Simulation summary

Task: estimate the HSE06 result for the (11-20) surface of Al2NP (R3m) (3.4 Å film).
Answer: EA 2.90 eV

Task: estimate the PBEsol result for the (100) surface of TiSi (Cmmm) (3.6 Å film).
Answer: work function φ 3.80 eV

Task: estimate the PBE result for a neutral C-site vacancy in rhodochrosite (MnCO3) (R-3c) (40-atom cell, chemical potentials of the pure elements).
Answer: E_form 3.34 eV

Q: What does PBEsol give for a (111) film of LiAl3 (about 12 Å thick, with In for the outermost Al)?
A: The work function φ is 3.94 eV.